Formula, Symmetry, Case, Method, Remark, Result
intermetallic PdCu4In, "F-43m, No. 216", "Sn atom occupying an In lattice site, substitution level 1/4", vdW-DF3-opt2, -, DOS within ~0.4 eV of EF 0.365 states/eV per atom
strontium tin oxide (Sr4Sn4O11), "Pm, No. 6", "As atom occupying a Sn lattice site (5-fold site), substitution level 1/8", HSE06 hybrid DFT, doubtful, theoretical width of the largest electronic gap close to EF 1.314 eV
niobium tin sulfide (NbSn2S6), "P-31m, No. 162", "2D slab, 1 monolayer", HSE06+D3(BJ), "doubtful: the cells may differ in a second way, such as a distortion that only some of them made, so their differences needn't come from the stated change", electron work function 6.09 eV
Nb2La2O5S2, "I4/mmm, No. 139", "N atom occupying an O lattice site (4-fold site), 20% N doping", WC, -, DOS within ~0.4 eV of EF 0.260 states/eV per atom
FeCa2O3Br, "P4/nmm, No. 129", -, rVV10, not the ground state, lowest zone-center optical phonon frequency (negative if imaginary) 37.18 1/cm
intermetallic TaCo2Al5, "I4/mmm, No. 139", "(100) surface, 9.7 Å thin film", r2SCAN meta-GGA, -, magnetic moment 0.14 Bohr magnetons per atom
intermetallic Zr5TiSn2, "Pm, No. 6", -, r2SCAN meta-GGA, -, ΔHf -0.36 eV/atom
intermetallic PdNi, -, "(001)-cut slab, thickness ≈ 9 Å, indexed as {311} in the underlying cubic cell, Pt substituted for the outermost Pd", DFT (PBEsol), -, magnetic moment 0.56 Bohr magnetons per atom
intermetallic ScMn3Ni8, "P3m1, No. 156", "Mo atom occupying a Mn lattice site (next to 3 Mn, 12 Ni and 1 Sc), substitution level 1/9", DFT (PBEsol), doubtful, lattice constant a 4.669 Å; lattice constant c 7.621 Å; average distance from the impurity site to the 16 nearest atoms 2.746 Å; ΔV_atom/V_atom -0.005 %
intermetallic HfPd14Ag, "P4/mmm, No. 123", "neutral Hf-on-Pd antisite (site 2 of 5), periodic cell with 32 atoms", r2SCAN meta-GGA, -, mean outward displacement of first-shell atoms from the defect site -0.016 Å; max. displacement of host atoms 0.022 Å
lithium zinc silicide (Li2ZnSi), "F-43m, No. 216", "(110) surface, 6.3 Å thin film", HSE06 hybrid DFT, doubtful, electron work function 2.90 eV
intermetallic Ir2RhCo3, "P3m1, No. 156", -, SOGGA, -, DOS within ~0.2 eV of EF 1.184 states/eV per atom; spin polarization P close to the Fermi level -28.12 %; maximum spin magnetic moment on a single atom 1.738 μ_B
strontium bismuth oxide (Sr5Bi3O), "Fmmm, No. 69", "Sn atom occupying a Bi lattice site (9-fold site), substitution level 1/12", r2SCAN meta-GGA, -, DOS within ~0.4 eV of EF 0.171 states/eV per atom
Be2SSe, "I-42d, No. 122", "As atom occupying a S lattice site, substitution level 1/8", DD-RSH-CAM, -, theoretical HOMO-LUMO gap 0.000 eV
intermetallic ZrNbMn2, "P4/mmm, No. 123", "(110) surface, 8.7 Å thin film", PBEsol+DMFT, -, theoretical band gap 0.00 eV
intermetallic Co3Al4, "R-3m, No. 166", "(0001) surface, 6.4 Å thin film", PET-OMat-S (machine-learned potential), -, γ_surf 1.57 J m-2